Computed values

optB86b-vdW gives cubic Mo<sub>2</sub>(ClF<sub>6</sub>)(PF<sub>6</sub>)F<sub>12</sub> [Fm-3m] a heat of formation of -1.99 eV/atom. PBEsol predicts that rhombohedral Ni<sub>3</sub>Be<sub>2</sub> intermetallic [R-3m] has a density of 7.12 g/cm^3, an energy relative to competing phases of 28 meV atom⁻¹ and an electronic density of states at the Fermi level N(E<sub>F</sub>) of 0.39 per eV per atom. r2SCAN gives tetragonal Sc<sub>4</sub>P<sub>3</sub> (scandium phosphide) [I4/mmm] a heat of formation of -1.42 eV/atom. a hydrogen-like model (on r2SCAN's band mass) predicts that interstitial H in Hg2SnSiP4 [I-4] (remark: a hydrogen-like estimate) has a donor energy level below the bottom of the conduction band of 0.00 eV and a distance of the deepest charge transition level from the closer band edge of 0.00 eV.